HfNiGe (space group P4/nmm), on the lattice of PdNiGe by TPSS -> average DOS within approximately ±0.2 eV of the Fermi level 0.436 states/eV per atom
A15 Cr3Si, (110) in-plane biaxial strain of +2%, no out-of-plane cell relaxation by DFT (PBEsol) -> average DOS within approximately ±0.2 eV of the Fermi level 0.723 states/eV per atom, strain energy 16.50 meV per atom, average in-plane normal stress (+ tensile, − compressive) 11.63 GPa
Cu2VSc (space group #123) by DFT (PBEsol) -> average DOS within approximately ±0.2 eV of the Fermi level 0.998 states/eV per atom, average electron speed at the Fermi level 2.492 10⁵ m/s, spin polarization ratio near the Fermi energy 13.45 %, maximum site-projected spin moment 1.206 Bohr magnetons
Mn2EuP2 (space group #164) by WC -> average DOS within approximately ±0.2 eV of the Fermi level 0.842 states/eV per atom, spin polarization ratio near the Fermi energy 37.84 %, maximum site-projected spin moment 6.532 Bohr magnetons
ScGeSbTe4 (space group #160), (0001)-plane biaxial strain: +1% by DFT-LDA -> average DOS within approximately ±0.2 eV of the Fermi level 0.067 states/eV per atom
InAuSSe (space group #156) by r²SCAN+D3(BJ) (remark: doubtful: the k-mesh, or the interpolation on it, may be too coarse) -> average DOS within approximately ±0.2 eV of the Fermi level 0.204 states/eV per atom
Co2Mn2N (space group #65), [010], [100] shear strain component = +3% by DFT (PBE) (remark: doubtful: the cell may not be fully relaxed) -> average DOS within approximately ±0.2 eV of the Fermi level 0.696 states/eV per atom, spin polarization ratio near the Fermi energy 33.34 %
ReNbS4 (space group #187), external pressure of 1.5 GPa by DFT (PBE) -> average DOS within approximately ±0.2 eV of the Fermi level 0.725 states/eV per atom
SnSiTe (space group P4/nmm), +2.4% biaxial strain in the (001) plane, other dimensions held by DFT (PBEsol) -> average DOS within approximately ±0.2 eV of the Fermi level 0.437 states/eV per atom
ZrHfCo4Si4 (space group #12), (001)-plane biaxial strain: -1.6% by DFT (PBEsol) -> average DOS within approximately ±0.2 eV of the Fermi level 0.525 states/eV per atom, strain energy 8.465 meV per atom, average in-plane normal stress (+ tensile, − compressive) -6.365 GPa
NbZrHf2N4 (space group #65) by DFT (PBE) -> average DOS within approximately ±0.2 eV of the Fermi level 0.364 states/eV per atom
WTiSi4 (space group #22), (001)-plane biaxial strain: +1.6% by DFT (PBE) -> average DOS within approximately ±0.2 eV of the Fermi level 0.332 states/eV per atom, strain energy 5.982 meV per atom, average in-plane normal stress (+ tensile, − compressive) 4.332 GPa
fluorite-type CuAl2 (space group #225) by DFT (PBE) -> average DOS within approximately ±0.2 eV of the Fermi level 0.286 states/eV per atom, average electron speed at the Fermi level 11.45 10⁵ m/s
SnCdP2 (space group #156), +1.5% [11-20] uniaxial strain by DFT (PBEsol) -> average DOS within approximately ±0.2 eV of the Fermi level 0.167 states/eV per atom, average electron speed at the Fermi level 2.896 10⁵ m/s, strain energy 0.795 meV per atom, applied uniaxial stress (σ > 0 for tension) 0.757 GPa
Ir3LaSi2 (space group #191) by DFT-LDA -> average DOS within approximately ±0.2 eV of the Fermi level 0.246 states/eV per atom
Si2CGe (space group #156), (0001) in-plane biaxial strain of +3%, no out-of-plane cell relaxation by PW91 -> average DOS within approximately ±0.2 eV of the Fermi level 0.106 states/eV per atom
GaCuO2 (space group #36), (001)-plane biaxial strain: +1.5% by rev-vdW-DF2 (remark: doubtful) -> average DOS within approximately ±0.2 eV of the Fermi level 0.111 states/eV per atom
Al2CuIr (space group #123), external pressure of 4 GPa by DFT (PBE) -> average DOS within approximately ±0.2 eV of the Fermi level 0.270 states/eV per atom, average electron speed at the Fermi level 7.114 10⁵ m/s
GeSi7 (space group R3), -0.5% biaxial strain in the (0001) plane by DFT (PBEsol) (remark: doubtful) -> average DOS within approximately ±0.2 eV of the Fermi level 0.122 states/eV per atom
AuPd (space group #221) by DFT (PBEsol) -> average DOS within approximately ±0.2 eV of the Fermi level 0.667 states/eV per atom
Ti3Hf2N5 (space group #12), (001)-plane biaxial strain: -2.4% by DFT (r2SCAN) -> average DOS within approximately ±0.2 eV of the Fermi level 0.377 states/eV per atom
Al3Pt2 (space group #164), external pressure of 15 GPa by WC -> average DOS within approximately ±0.2 eV of the Fermi level 0.164 states/eV per atom
NiPdBaAs2 (space group #119) by DFT (PBEsol) -> average DOS within approximately ±0.2 eV of the Fermi level 0.701 states/eV per atom
WHfS8 (space group #89) by revTPSS -> average DOS within approximately ±0.2 eV of the Fermi level 0.289 states/eV per atom